Simulation summary

| formula | symmetry | theory | result |
|---|---|---|---|
| Ga<sub>4</sub>Ta<sub>2</sub>Zr | I4/mmm | r2SCAN meta-GGA | elastic constant C<sub>11</sub> 252 GPa; elastic constant C<sub>12</sub> 123 GPa; elastic constant C<sub>13</sub> 82.2 GPa; elastic constant C<sub>33</sub> 290 GPa; elastic constant C<sub>44</sub> 77.1 GPa; elastic constant C<sub>66</sub> 146 GPa |
| Np<sub>2</sub>CrNa<sub>3</sub>N<sub>6</sub> | C2/m | r2SCAN meta-GGA | average electron effective mass 4.70 mₑ |
| Rh<sub>2</sub>InLi<sub>3</sub>O<sub>6</sub> | C2/m | r2SCAN meta-GGA | EFG tensor eigenvalue V<sub>zz</sub> for In 5.02 ×10²¹ V/m²; EFG asymmetry parameter η at the In site 0.02; In quadrupolar coupling magnitude 93.7 MHz; highest NQR transition frequency for In 15.6 MHz; EFG tensor eigenvalue V<sub>zz</sub> for Rh 0.33 ×10²¹ V/m²; EFG asymmetry parameter η at the Rh site 0.49 |
| Ag<sub>2</sub>LuErO<sub>4</sub> | P-3m1 | r2SCAN shifted to the HSE06 gap | refractive index at 589 nm (E ⊥ c) 2.18; refractive index n<sub>c</sub> at 589 nm 2.09 |